Computed values

Formula, Space group, Method, Volume [Å³/atom]
Pb3S2Se, I4/mmm, MACE-MPA-0 (machine-learned potential), 28.3
CdPb3Sn2S6, Pm, SOGGA, 23.8